Calculated properties

hexagonal InTaS2 in #187; DFT-r2SCAN; electron-phonon resistivity at 300 K 43.9 uOhm cm
tetragonal Zr3In in #139; DFT-r2SCAN; electron-phonon resistivity at 300 K 42.3 uOhm cm
cubic YRh3C in #221; DFT-PBEsol; electron-phonon resistivity at 300 K 23.6 uOhm cm
β-ThSi2; DFT-r2SCAN; electron-phonon resistivity at 300 K 14.6 uOhm cm